DFT results

Mn3PtNi4 [Cmmm] by MACE-MPA-0 (machine-learned potential) → bulk modulus B 153 GPa
Hf6CrSn2 [P-62m] by DFT-LDA → mean density of states in a window of roughly ±0.4 eV centred on EF 0.902 states/eV per atom
PtPdAg₁₄ [#38], neutral Ag-site vacancy (V(Ag)) (site 4 of 7), 32-atom cell, from the pure elements by r²SCAN → formation energy 0.74 eV
Co6CuAg [Pmm2] by r²SCAN → cell volume per atom 11.7 Å^3/atom
Ag3InP2O8 [C2/m] by MACE-MPA-0 (machine-learned potential) → cell volume per atom 13.4 Å^3/atom
CrAlSe3 [Cmc21], neutral Cr interstitial, 30-atom cell by mBEEF → theoretical largest spacing between adjacent energy levels near the Fermi level 0.566 eV, theoretical energy separation between the highest filled and lowest empty states 0.000 eV
InAlSe2 [Cc], (010) surface, 8.7 Å film by BEEF-vdW → electron affinity χ 3.40 eV
CsO3Cl [R3m], Se substituting for Cl, 1 in 7 by r²SCAN → total magnetization of the cell 1 μB, maximum local spin moment 0.207 μB
ScZrSi(100) [#129], 12.0 Å film by GGA-PBEsol → surface energy 1.70 J m-2
MnPdAl₂ [#123], neutral Al-on-Mn antisite defect (Al(Mn)), 32-atom cell, from the pure elements by vdW-DF-cx (remark: doubtful: it includes the strain energy of another functional's geometry) → formation energy 0.45 eV
MgZn₅Ge₃O₁₂ [#1] by r²SCAN+D3(BJ)-ATM → direction-averaged optical dielectric constant 3.173, static refractive index n(0) averaged over directions 1.781
Sc₃As₂S [#12] by HSE → mean density of states in a window of roughly ±0.4 eV centred on EF 0.253 states/eV per atom
Cu₃In(0001) [#194], 8.6 Å film by r²SCAN → mean density of states in a window of roughly ±0.2 eV centred on EF 0.357 states/eV per atom
PtV₂S₆ [#12], ultrathin sheet, 1 layer by MGGAC → WF 5.89 eV
YSiTe₃ [#162], ultrathin sheet, 2 layers by rVV10 → electron effective mass 0.35 m₀
SrHfPt [#129] by rev-vdW-DF2 → mean density of states in a window of roughly ±0.2 eV centred on EF 0.877 states/eV per atom